Ta3VO10 (Pm) (at 3 GPa) was studied in LDA, where its maximum distance from V to its first-shell neighbors equals 1.902 Å and its change in cell volume equals -2.796 %. VW2MoSi8 (P2/m) (biaxial ε_∥ = -2%, (010) plane) was studied in r2SCAN, where its maximum distance from V to its first-shell neighbors equals 2.589 Å and its lattice strain Δd/d_0 of the (010) planes equals 0.637 %. β-trilithium vanadate (uniaxially strained by -1.6% along [010]) was studied in PBE, where its maximum distance from V to its first-shell neighbors equals 1.732 Å and its average transverse strain equals 0.471 %. Within PBE, Ti2VMoSi8 (C222) is found to have a maximum distance from V to its first-shell neighbors of 2.754 Å. Within PBE, WTiV2O8 (P2/m) (2 GPa) is found to have a maximum distance from V to its first-shell neighbors of 2.024 Å and a change in cell volume of -0.880 %. Within PBE+D3(BJ), W3VS8 (Pmm2) (uniaxially strained by +1.6% along [100]) is found to have a maximum distance from V to its first-shell neighbors of 2.359 Å and an average transverse strain of -0.271 %. Within PBEsol, InCrV2O8 (C2/m) (biaxial ε_∥ = -1%, (001) plane) is found to have a maximum distance from V to its first-shell neighbors of 1.777 Å and a lattice strain Δd/d_0 of the (001) planes of 0.806 %. Within PBE, YVCoAu (Amm2) (at 2.5 GPa) is found to have a maximum distance from V to its first-shell neighbors of 2.259 Å and a change in cell volume of -3.061 %. VWSi4 (Cmmm) (uniaxially strained by +1% along [100]) was studied in r2SCAN, where its maximum distance from V to its first-shell neighbors equals 2.615 Å and its average transverse strain equals -0.110 %. Within PBEsol, V3Se4 (C2/m) (biaxial ε_∥ = -1%, (001) plane) is found to have a maximum distance from V to its first-shell neighbors of 2.794 Å and a lattice strain Δd/d_0 of the (001) planes of 0.512 %. Within LDA, TaV2W3 (Cmmm) (uniaxially strained by +1.5% along [100]) is found to have a maximum distance from V to its first-shell neighbors of 3.147 Å and an average transverse strain of -0.502 %. VNb2TaO8 (Cmm2) was studied in r2SCAN, where its maximum distance from V to its first-shell neighbors equals 2.095 Å. Within PBEsol, HfTiV2N4 (P2/m) (biaxial ε_∥ = +3%, (001) plane) is found to have a maximum distance from V to its first-shell neighbors of 2.130 Å and a lattice strain Δd/d_0 of the (001) planes of -2.417 %. VMo2Si6 (Fmmm) (+1.5% biaxial strain in the (100) plane) was studied in PBE, where its maximum distance from V to its first-shell neighbors equals 2.667 Å and its lattice strain Δd/d_0 of the (100) planes equals -0.500 %. HfTiV2O8 (Cmm2) (-1.2% uniaxial strain along [100]) was studied in PBE, where its maximum distance from V to its first-shell neighbors equals 2.147 Å and its average transverse strain equals 0.390 %. ScVMo2 (P2/m) (biaxial ε_∥ = +1.5%, (010) plane) was studied in PBEsol, where its maximum distance from V to its first-shell neighbors equals 3.234 Å and its lattice strain Δd/d_0 of the (010) planes equals -1.680 %. Ti3VO8 (Cmmm) (biaxial ε_∥ = -1.2%, (001) plane) was studied in PBEsol, where its maximum distance from V to its first-shell neighbors equals 1.914 Å and its lattice strain Δd/d_0 of the (001) planes equals 0.887 %. TaVMoO8 (Cm) (+1% uniaxial strain along [001]) was studied in r2SCAN, where its maximum distance from V to its first-shell neighbors equals 1.717 Å and its average transverse strain equals -0.195 %. WVO4 (Cmmm) (-1.2% uniaxial strain along [100]) was studied in PBE, where its maximum distance from V to its first-shell neighbors equals 1.997 Å and its average transverse strain equals 0.295 %.